First-principles data

formula; functional; remark; result
one Ar atom on free-standing graphene with a four-atom hole (one C and its three neighbours); transition-state theory on rev-vdW-DF2 on r2SCAN+rVV10 geometries; "not checked against measurements; assumes that the spin changes freely; rough, by a factor of ten or more; no tunnelling"; "common logarithm of the passage rate in s⁻¹ through one opening from gas at 1 bar and 25 °C -80.6; common logarithm of the passage rate in s⁻¹ through one opening from gas at 1 bar and 400 °C -32.6"
free-standing 1H-MoS2 monolayer with one top-face S monovacancy and a single Br atom on the sheet; transition-state theory on RPBE-D3(0) on r2SCAN+rVV10 geometries; "not checked against measurements; bonds of the sheet break open; the atom probably desorbs more easily than it passes; rough, by a factor of ten or more; no tunnelling"; "log10 of the hopping rate through the sheet in s⁻¹ from the landing site of a guest approaching from above, 25 °C -122.1; log10 of the hopping rate through the sheet in s⁻¹ from the landing site of a guest approaching from above, 400 °C -47.3"
one Se atom on free-standing monolayer 1H-MoS2 with O in place of one S of the upper face; transition-state theory on RPBE-D3(0) on r2SCAN+rVV10 geometries; "not checked against measurements; bonds of the sheet break open; new bonds form within the sheet; the atom probably desorbs more easily than it passes; rough, by a factor of ten or more; no tunnelling"; "log10 of the hopping rate through the sheet in s⁻¹ from the landing site of a guest approaching from above, 25 °C -113.8; log10 of the hopping rate through the sheet in s⁻¹ from the landing site of a guest approaching from above, 400 °C -43.8"
one Cl atom on free-standing graphene with a divacancy whose 4 rim atoms are replaced by O; transition-state theory on r2SCAN+rVV10; "not checked against measurements; bonds of the sheet break open; the atom probably desorbs more easily than it passes; rough, by a factor of ten or more; no tunnelling"; "log10 k (k in s⁻¹) for crossing the sheet's penetration barrier at 25 °C, starting from the landing site -33.4; log₁₀ of the TST pre-exponential factor in s⁻¹ for through-sheet crossing from the landing site, 25 °C 11.9; log10 k (k in s⁻¹) for crossing the sheet's penetration barrier at 400 °C, starting from the landing site -8.1; log₁₀ of the TST pre-exponential factor in s⁻¹ for through-sheet crossing from the landing site, 400 °C 11.9"
one H atom on free-standing graphene with a 21.8° tilt boundary of pentagons and heptagons; transition-state theory on HSE06-D3(BJ) on r2SCAN+rVV10 geometries; "not checked against measurements; bonds of the sheet break open; the atom probably desorbs more easily than it passes; rough, by a factor of ten or more; no tunnelling"; "log10 k (k in s⁻¹) for crossing the sheet's penetration barrier at 25 °C, starting from the landing site -39.6; log10 k (k in s⁻¹) for crossing the sheet's penetration barrier at 400 °C, starting from the landing site -10.1"
individual H atom on a defect-free, free-standing trigonal prismatic (1H) WS2 monolayer; transition-state theory on HSE06-D3(BJ) on r2SCAN+rVV10 geometries; "not checked against measurements; bonds of the sheet break open; the atom probably desorbs more easily than it passes; rough, by a factor of ten or more; no tunnelling"; "log10 k (k in s⁻¹) for crossing the sheet's penetration barrier at 25 °C, starting from the landing site -4.2; log10 k (k in s⁻¹) for crossing the sheet's penetration barrier at 400 °C, starting from the landing site 5.5"
one HF molecule on free-standing monolayer h-BN with a four-atom hole (one N and its three neighbours) whose 6 rim atoms each carry one H; transition-state theory on RPBE-D3(0) on r2SCAN+rVV10 geometries; "not checked against measurements; rough, by a factor of ten or more; no tunnelling"; "common logarithm of the passage rate in s⁻¹ through one opening from gas at 1 bar and 25 °C 1.1; common logarithm of the passage rate in s⁻¹ through one opening from gas at 1 bar and 400 °C 3.2"
one S atom on free-standing graphene with a 21.8° tilt boundary of pentagons and heptagons; transition-state theory on r2SCAN+rVV10; "not checked against measurements; bonds of the sheet break open; a lower site may be missing; the atom probably desorbs more easily than it passes; rough, by a factor of ten or more; no tunnelling"; "log10 k (k in s⁻¹) for crossing the sheet's penetration barrier at 25 °C, starting from the landing site -77.0; log₁₀ of the TST pre-exponential factor in s⁻¹ for through-sheet crossing from the landing site, 25 °C 11.9; log10 k (k in s⁻¹) for crossing the sheet's penetration barrier at 400 °C, starting from the landing site -27.3; log₁₀ of the TST pre-exponential factor in s⁻¹ for through-sheet crossing from the landing site, 400 °C 12.1"
one O atom on free-standing graphene with a single C vacancy whose 3 rim atoms are replaced by N; transition-state theory on RPBE-D3(0) on r2SCAN+rVV10 geometries; "not checked against measurements; bonds of the sheet break open; rough, by a factor of ten or more; no tunnelling"; "log10 k (k in s⁻¹) for crossing the sheet's penetration barrier at 25 °C, starting from the landing site -29.0; log10 k (k in s⁻¹) for crossing the sheet's penetration barrier at 400 °C, starting from the landing site -5.8"
individual Si atom on a defect-free, free-standing trigonal prismatic (1H) WS2 monolayer; transition-state theory on HSE06-D3(BJ) on r2SCAN+rVV10 geometries; "not checked against measurements; bonds of the sheet break open; the atom probably desorbs more easily than it passes; assumes that the spin changes freely; rough, by a factor of ten or more; no tunnelling"; "log10 k (k in s⁻¹) for crossing the sheet's penetration barrier at 25 °C, starting from the landing site -38.2; log10 k (k in s⁻¹) for crossing the sheet's penetration barrier at 400 °C, starting from the landing site -10.6"
free-standing 1H-MoS2 monolayer with one top-face S monovacancy and a single F atom on the sheet; transition-state theory on r2SCAN+rVV10; "not checked against measurements; bonds of the sheet break open; the atom probably desorbs more easily than it passes; rough, by a factor of ten or more; no tunnelling"; "log10 of the hopping rate through the sheet in s⁻¹ from the landing site of a guest approaching from above, 25 °C -88.0; log10 of the prefactor for crossing the barrier through the sheet in s⁻¹ (from where it lands from above, 25 °C) 12.7; log10 of the hopping rate through the sheet in s⁻¹ from the landing site of a guest approaching from above, 400 °C -31.8; log10 of the prefactor for crossing the barrier through the sheet in s⁻¹ (from where it lands from above, 400 °C) 12.8"
one Br atom on free-standing graphene with a 21.8° tilt boundary of pentagons and heptagons; transition-state theory on r2SCAN+rVV10; "not checked against measurements; bonds of the sheet break open; a lower site may be missing; the atom probably desorbs more easily than it passes; rough, by a factor of ten or more; no tunnelling"; "log10 k (k in s⁻¹) for crossing the sheet's penetration barrier at 25 °C, starting from the landing site -170.7; log₁₀ of the TST pre-exponential factor in s⁻¹ for through-sheet crossing from the landing site, 25 °C 10.5; log10 k (k in s⁻¹) for crossing the sheet's penetration barrier at 400 °C, starting from the landing site -69.7; log₁₀ of the TST pre-exponential factor in s⁻¹ for through-sheet crossing from the landing site, 400 °C 10.6"
individual Br atom on a defect-free, free-standing trigonal prismatic (1H) WS2 monolayer; transition-state theory on HSE06-D3(BJ) on r2SCAN+rVV10 geometries; "not checked against measurements; bonds of the sheet break open; new bonds form within the sheet; the atom probably desorbs more easily than it passes; rough, by a factor of ten or more; no tunnelling"; "log10 k (k in s⁻¹) for crossing the sheet's penetration barrier at 25 °C, starting from the landing site -147.9; log10 k (k in s⁻¹) for crossing the sheet's penetration barrier at 400 °C, starting from the landing site -59.4"